oxygen at a coherent Σ3 (111)[1-10] twin boundary in face-centered cubic copper, interstitial site, solute coverage 3.01 atoms/nm²; PBEsol + Landauer transport (remark: the same calculation in r2SCAN missed its lab check on pure metals' clean boundaries); specific resistance added to the clean boundary's: 0.394 fΩ m²; specific resistance: 0.423 fΩ m²; mean electron reflection probability: 32.0 %; Landauer conductance per area: 0.7575 ×10¹⁵ S/m²